Simulation summary

According to LAK on r²SCAN geometries, a Zn atom (bonded to 5 O; 3.25 Å from the defect) at an O vacancy (charge 0; the missing O was bonded to 2 In, 1 Ga and 1 Zn; nearest metals In at 1.9 Å, Zn at 2.0 Å, Ga at 2.0 Å, In at 2.1 Å and Zn at 3.3 Å) in amorphous InGaZnO4 (remark: such values missed their lab check; a learned potential made the glass) has a quadrupole coupling C_Q of ⁶⁷Zn of 18.1 MHz.